Simulation summary

| Compound | System | Method | Remark | Result |
|---|---|---|---|---|
| fluorine interstitial defect in a-Ga-Zn-O, Ga/Zn = 2/1 | fluorine incorporated as fluoride, bridging gallium (1.91 Å) and zinc (1.96 Å), defect charge -1 | DFT (r2SCAN) | a learned potential made the glass | highest harmonic frequency from a partial Hessian of the defect atoms only 459 cm⁻¹; Bader charge q_Bader of that F -0.80 e |
| fluorine interstitial defect in a-Ga-Zn-O, Ga/Zn = 1/2 | charge state -1, fluoride ion, F–Zn bond lengths 1.98, 2.09 and 2.13 Å | DFT (r2SCAN) | a learned potential made the glass | highest harmonic frequency from a partial Hessian of the defect atoms only 359 cm⁻¹; Bader charge q_Bader of that F -0.78 e |
| nitrogen incorporated in place of oxygen in an amorphous oxide of In, Ga and Zn in the atomic ratio 1:3:2 | charge -1, as a nitride ion, with N bonded to Ga at 1.83 Å, Ga at 1.83 Å, Ga at 1.84 Å | DFT (r2SCAN) | a learned potential made the glass | highest harmonic frequency from a partial Hessian of the defect atoms only 793 cm⁻¹; Bader charge q_Bader of that N -1.64 e |
| F_O defect in a-In-Ga-O (In/Ga = 1/5) | charge state +1, fluoride ion, F–Ga bond lengths 1.98 and 2.08 Å | DFT (r2SCAN) | a learned potential made the glass | highest harmonic frequency from a partial Hessian of the defect atoms only 402 cm⁻¹; Bader charge q_Bader of that F -0.81 e |
| water interstitial (H2O or 2 OH) in a-InGaZnO4 (low density, 5.53 g cm⁻³) | charge 0, as two hydroxyls, with O bonded to Zn at 1.92 Å, In at 2.13 Å, and O bonded to Zn at 1.89 Å, Zn at 1.93 Å | DFT (r2SCAN) | a learned potential made the glass | highest harmonic frequency from a partial Hessian of the defect atoms only 3573 cm⁻¹; mean Bader charge on those oxygen atoms -1.27 e |
| interstitial O in amorphous In-Zn oxide (In:Zn = 2:1) | charge -2, as an oxide ion, with O bonded to Zn at 2.02 Å, In at 2.04 Å, In at 2.07 Å | DFT (r2SCAN) | a learned potential made the glass | highest harmonic frequency from a partial Hessian of the defect atoms only 624 cm⁻¹; Bader charge q_Bader of that O -1.29 e |
| interstitial oxygen in amorphous indium gallium zinc oxide (In:Ga:Zn = 2:1:2) | charge -2, as an oxide ion, with O bonded to Zn at 1.86 Å, In at 2.07 Å, Zn at 2.09 Å | DFT (r2SCAN) | a learned potential made the glass | highest harmonic frequency from a partial Hessian of the defect atoms only 598 cm⁻¹; Bader charge q_Bader of that O -1.26 e |
| F on O's site in amorphous Ga-Zn oxide (Ga:Zn = 1:1) | charge +1, as a fluoride ion, with F bonded to Ga at 1.84 Å, Zn at 2.08 Å | DFT (r2SCAN) | a learned potential made the glass | highest harmonic frequency from a partial Hessian of the defect atoms only 480 cm⁻¹; Bader charge q_Bader of that F -0.78 e |
| Cl on O's site in amorphous Ga-Zn oxide (Ga:Zn = 5:1) | charge -1, as a chloride ion, with two electrons trapped near it, with Cl bonded to Ga at 2.31 Å, Ga at 2.55 Å, Zn at 2.61 Å | DFT (r2SCAN) | a learned potential made the glass; the ion has left its site, so it's more like an interstitial near a neutral vacancy | highest harmonic frequency from a partial Hessian of the defect atoms only 338 cm⁻¹; Bader charge q_Bader of that Cl -0.66 e |
| interstitial fluorine in amorphous indium gallium zinc oxide (In:Ga:Zn = 1:2:1) | charge -1, as a fluoride ion, with F bonded to Zn at 1.98 Å, Ga at 1.99 Å, Zn at 2.10 Å | DFT (r2SCAN) | a learned potential made the glass | highest harmonic frequency from a partial Hessian of the defect atoms only 436 cm⁻¹; Bader charge q_Bader of that F -0.79 e |
| one added water molecule (whole or as two hydroxyls) in amorphous In-Ga oxide (In:Ga = 1:1) | charge 0, as two hydroxyls, with O bonded to In at 2.12 Å, In at 2.17 Å, and O bonded to Ga at 1.99 Å, Ga at 2.09 Å, In at 2.27 Å | DFT (r2SCAN) | a learned potential made the glass | highest harmonic frequency from a partial Hessian of the defect atoms only 3538 cm⁻¹; mean Bader charge on those oxygen atoms -1.27 e |
| interstitial fluorine in amorphous indium gallium zinc oxide (In:Ga:Zn = 2:1:3) | charge state -1, fluoride ion, F–In bond lengths 2.15, 2.17 and 2.62 Å | DFT (r2SCAN) | a learned potential made the glass | highest harmonic frequency from a partial Hessian of the defect atoms only 423 cm⁻¹; Bader charge q_Bader of that F -0.80 e |
| chlorine incorporated in place of oxygen in an amorphous oxide of In, Ga and Zn in the atomic ratio 2:2:1 | charge -1, as a chloride ion, with two electrons trapped near it, with Cl bonded to Ga at 2.22 Å, Zn at 2.32 Å | DFT (r2SCAN) | a learned potential made the glass | highest harmonic frequency from a partial Hessian of the defect atoms only 314 cm⁻¹; Bader charge q_Bader of that Cl -0.63 e |
| interstitial F in amorphous In-Ga-Zn oxide (In:Ga:Zn = 2:1:1) | charge -1, as a fluoride ion, with F bonded to In at 2.14 Å, In at 2.19 Å | DFT (r2SCAN) | a learned potential made the glass | highest harmonic frequency from a partial Hessian of the defect atoms only 414 cm⁻¹; Bader charge q_Bader of that F -0.80 e |
| F on O's site in amorphous In-Ga-Zn oxide (In:Ga:Zn = 2:3:1) | charge +1, as a fluoride ion, with F bonded to Ga at 1.98 Å, In at 2.21 Å, Zn at 2.38 Å | DFT (r2SCAN) | a learned potential made the glass | highest harmonic frequency from a partial Hessian of the defect atoms only 405 cm⁻¹; Bader charge q_Bader of that F -0.81 e |
| F on O's site in amorphous In-Ga oxide (In:Ga = 1:2) | charge -1, as a fluoride ion, with two electrons trapped near it, with F bonded to Ga at 1.85 Å, In at 2.36 Å | DFT (r2SCAN) | a learned potential made the glass | highest harmonic frequency from a partial Hessian of the defect atoms only 462 cm⁻¹; Bader charge q_Bader of that F -0.79 e |
| fluorine interstitial defect in a-In-Zn-O, In/Zn = 1/3 | charge -1, as a fluoride ion, with F bonded to Zn at 2.04 Å, Zn at 2.11 Å, In at 2.56 Å | DFT (r2SCAN) | a learned potential made the glass | highest harmonic frequency from a partial Hessian of the defect atoms only 325 cm⁻¹; Bader charge q_Bader of that F -0.81 e |
| fluorine incorporated in place of oxygen in an amorphous oxide of In, Ga and Zn in the atomic ratio 10:1:1 | charge state +1, fluoride ion, F–In bond lengths 2.17 and 2.18 Å | DFT (r2SCAN) | a learned potential made the glass | highest harmonic frequency from a partial Hessian of the defect atoms only 378 cm⁻¹; Bader charge q_Bader of that F -0.80 e |
| F on O's site in amorphous In-Ga-Zn oxide (In:Ga:Zn = 5:1:6) | charge -1, as a fluoride ion, with two electrons trapped near it, with F bonded to Ga at 1.99 Å, Zn at 2.10 Å | DFT (r2SCAN) | a learned potential made the glass; in a larger cell the conduction band may take its electrons | highest harmonic frequency from a partial Hessian of the defect atoms only 372 cm⁻¹; Bader charge q_Bader of that F -0.81 e |
| single F-for-O substitution in amorphous-phase Ga2O3 | charge -1, as a fluoride ion, with two electrons trapped near it, with F bonded to Ga at 1.96 Å, Ga at 2.05 Å | DFT (r2SCAN) | a learned potential made the glass | highest harmonic frequency from a partial Hessian of the defect atoms only 364 cm⁻¹; Bader charge q_Bader of that F -0.80 e |
| interstitial fluorine in amorphous indium gallium zinc oxide (In:Ga:Zn = 4:2:3) | charge -1, as a fluoride ion, with F bonded to In at 2.23 Å, In at 2.25 Å, Zn at 2.49 Å | DFT (r2SCAN) | a learned potential made the glass | highest harmonic frequency from a partial Hessian of the defect atoms only 361 cm⁻¹; Bader charge q_Bader of that F -0.81 e |
| chlorine incorporated in place of oxygen in an amorphous oxide of In, Ga and Zn in the atomic ratio 5:1:3 | charge +1, as a chloride ion, with Cl bonded to Zn at 2.55 Å, In at 2.61 Å, In at 2.69 Å, In at 2.73 Å | DFT (r2SCAN) | a learned potential made the glass | highest harmonic frequency from a partial Hessian of the defect atoms only 259 cm⁻¹; Bader charge q_Bader of that Cl -0.68 e |
| interstitial fluorine in amorphous indium gallium zinc oxide (In:Ga:Zn = 3:1:1) | charge -1, as a fluoride ion, with F bonded to Zn at 2.13 Å, In at 2.21 Å, Ga at 2.24 Å | DFT (r2SCAN) | a learned potential made the glass | highest harmonic frequency from a partial Hessian of the defect atoms only 358 cm⁻¹; Bader charge q_Bader of that F -0.81 e |
| F_O defect in a-In-Ga-O (In/Ga = 3/1) | charge -1, as a fluoride ion, with two electrons trapped near it, with F bonded to Ga at 2.04 Å, In at 2.20 Å | DFT (r2SCAN) | a learned potential made the glass; in a larger cell the conduction band may take its electrons | highest harmonic frequency from a partial Hessian of the defect atoms only 348 cm⁻¹; Bader charge q_Bader of that F -0.83 e |
| one added water molecule (whole or as two hydroxyls) in amorphous In-Zn oxide (In:Zn = 5:1) | charge 0, as two hydroxyls, with O bonded to In at 2.25 Å, In at 2.33 Å, In at 2.36 Å, and O bonded to In at 2.18 Å, In at 2.28 Å, In at 2.35 Å | DFT (r2SCAN) | a learned potential made the glass | highest harmonic frequency from a partial Hessian of the defect atoms only 3683 cm⁻¹; mean Bader charge on those oxygen atoms -1.29 e |
| single N-for-O substitution in amorphous-phase In2O3 | charge -1, as a nitride ion, with N bonded to In at 2.07 Å, In at 2.11 Å, In at 2.11 Å, In at 2.19 Å | DFT (r2SCAN) | a learned potential made the glass | highest harmonic frequency from a partial Hessian of the defect atoms only 671 cm⁻¹; Bader charge q_Bader of that N -1.51 e |
| fluorine incorporated in place of oxygen in an amorphous oxide of In, Ga and Zn in the atomic ratio 3:2:1 | charge -1, as a fluoride ion, with two electrons trapped near it, with F bonded to Ga at 1.94 Å, Ga at 2.05 Å, In at 2.45 Å | DFT (r2SCAN) | a learned potential made the glass; in a larger cell the conduction band may take its electrons | highest harmonic frequency from a partial Hessian of the defect atoms only 409 cm⁻¹; Bader charge q_Bader of that F -0.82 e |
| H2O impurity (one molecule, intact or as two OH) in amorphous 1:4:1 In-Ga-Zn oxide | charge 0, as two hydroxyls, with O bonded to Ga at 1.90 Å, Zn at 2.08 Å, In at 2.38 Å, and O bonded to Zn at 1.96 Å, Zn at 2.11 Å, In at 2.28 Å | DFT (r2SCAN) | a learned potential made the glass | highest harmonic frequency from a partial Hessian of the defect atoms only 3495 cm⁻¹; mean Bader charge on those oxygen atoms -1.29 e |
| fluorine incorporated in place of oxygen in an amorphous oxide of In, Ga and Zn in the atomic ratio 4:1:1 | charge +1, as a fluoride ion, with F bonded to In at 2.26 Å, In at 2.30 Å, In at 2.30 Å, In at 2.31 Å | DFT (r2SCAN) | a learned potential made the glass | highest harmonic frequency from a partial Hessian of the defect atoms only 354 cm⁻¹; Bader charge q_Bader of that F -0.80 e |